Formula & Theory & Remark & Thermochemical reaction threshold ΔE(0 K) [eV] \\
\hline
electron-impact dissociative attachment of MoO2Cl2(AsH3) gas forming MoOCl2(AsH3) and O⁻ & PBE0-D3(BJ)//ωB97X-D3(BJ) & not checked against measurements; a ground state's spin is unsure & 4.06 \\